Calculated properties

- K3YSb2Se6 (space group C2/m, no. 12): r²SCAN+rVV10 formation energy from the elements -1.22 eV atom⁻¹
- Pd2RhO4 (space group C2/m, no. 12): DFT-r2SCAN formation energy from the elements -0.64 eV atom⁻¹
- La5Ni6 (space group Cmmm, no. 65): DFT-r2SCAN formation energy from the elements -0.26 eV atom⁻¹
- Sc3Mg2Ag3 (space group Immm): DFT-r2SCAN formation energy from the elements -0.18 eV atom⁻¹
- Rb2LiLaBr6 (space group P21/c, no. 14): r²SCAN+rVV10 formation energy from the elements -2.06 eV atom⁻¹
- Ni8Sn2Ge (space group Immm, no. 71): DFT-r2SCAN formation energy from the elements -0.09 eV atom⁻¹
- Ba2ZnSn2 (space group C2/m, no. 12): DFT-r2SCAN formation energy from the elements -0.67 eV atom⁻¹
- BaPd6As2 (space group P4/mmm, no. 123): DFT-r2SCAN formation energy from the elements -0.51 eV atom⁻¹
- NbCo4Au (space group F-43m, no. 216): DFT-r2SCAN formation energy from the elements -0.04 eV atom⁻¹
- Ba2Ag3Zn2 (space group Cmcm): DFT-r2SCAN formation energy from the elements -0.21 eV atom⁻¹
- Tl2MnTi2Se6 (space group C2/m, no. 12): r²SCAN+rVV10 formation energy from the elements -0.99 eV atom⁻¹
- TaV2W2 (space group R-3m): DFT-r2SCAN formation energy from the elements -0.04 eV atom⁻¹
- Ca6Al2NF (space group Fm-3m, no. 225): DFT-r2SCAN formation energy from the elements -1.04 eV atom⁻¹
- Li3Sc3USe8 (space group R-3m, no. 166): DFT-r2SCAN formation energy from the elements -1.75 eV atom⁻¹
- C20H26Cl4F2N8P4 (space group P-1, no. 2): r²SCAN+rVV10 formation energy from the elements -0.26 eV atom⁻¹
- Na2AuH5 (space group I4mm, no. 107): DFT-r2SCAN formation energy from the elements -0.15 eV atom⁻¹